Crystal; Space group; System; Functional; Result
BaNi2Ga2; C2/m; -; r²SCAN; "mean density of states in a window of roughly ±0.2 eV centred on EF 0.614 states/eV per atom; orientationally averaged unscreened plasma frequency 3.211 eV; directionally averaged resistivity–mean free path product 19.57 10⁻¹⁶ Ω m²"
CaAuSb (calcium gold antimonide); No. 186; -2.4% uniaxial strain along [1-100]; optB86b-vdW; mean density of states in a window of roughly ±0.2 eV centred on EF 0.117 states/eV per atom
Ba2P (barium phosphide); No. 141; -; GGA-PBEsol; "mean density of states in a window of roughly ±0.2 eV centred on EF 0.682 states/eV per atom; Hill shear modulus 10.71 GPa; Hill-averaged Young's modulus 26.80 GPa; C11 55.98 GPa; C12 9.34 GPa; C13 8.73 GPa"
Ti6In2N (titanium indium nitride); No. 123; -; MS-B86bl; mean density of states in a window of roughly ±0.2 eV centred on EF 1.154 states/eV per atom
Mg5Au; P4/mmm; on the lattice of Mg5Ni; DFT-LDA; mean density of states in a window of roughly ±0.2 eV centred on EF 0.373 states/eV per atom
L12 Pt3Ag; Pm-3m; +2% uniaxial strain along [110]; r²SCAN; "mean density of states in a window of roughly ±0.2 eV centred on EF 0.882 states/eV per atom; Fermi velocity averaged over the Fermi surface 4.307 10⁵ m/s; strain energy 3.059 meV per atom; uniaxial stress σ (positive in tension) 2.784 GPa"
TiVGe (titanium vanadium germanide); No. 139; -; r²SCAN; "mean density of states in a window of roughly ±0.2 eV centred on EF 0.522 states/eV per atom; orientationally averaged unscreened plasma frequency 3.817 eV; intraband plasma frequency ωp (E ∥ ab) 3.968 eV; intraband plasma energy for polarisation parallel to the c axis 3.495 eV; directionally averaged resistivity–mean free path product 13.97 10⁻¹⁶ Ω m²; ρλ figure of merit for basal-plane transport 13.36 10⁻¹⁶ Ω m²"
TiP-type zirconium monoarsenide; -; -; WC; mean density of states in a window of roughly ±0.2 eV centred on EF 0.322 states/eV per atom
Y2Fe4Si3Ge; Amm2; +2.4% biaxial strain in the (001) plane; HISS+SOC; mean density of states in a window of roughly ±0.2 eV centred on EF 0.359 states/eV per atom
C2 Ga1 Sb1 Sc4; No. 187; -; r²SCAN+D3(BJ)-ATM+SOC; mean density of states in a window of roughly ±0.2 eV centred on EF 0.264 states/eV per atom
indium trihydride; No. 71; -; DFT-LDA; "mean density of states in a window of roughly ±0.2 eV centred on EF 0.210 states/eV per atom; Fermi velocity averaged over the Fermi surface 5.254 10⁵ m/s"
Ni-Rh-Zn compound NiRh2Zn3; No. 123; on the lattice of NiAu2Zn3; r²SCAN; "mean density of states in a window of roughly ±0.2 eV centred on EF 0.539 states/eV per atom; intraband plasma energy for polarisation parallel to the c axis 4.357 eV; directionally averaged resistivity–mean free path product 11.58 10⁻¹⁶ Ω m²; ρλ figure of merit for basal-plane transport 10.40 10⁻¹⁶ Ω m²; (ρλ)_c 14.98 10⁻¹⁶ Ω m²"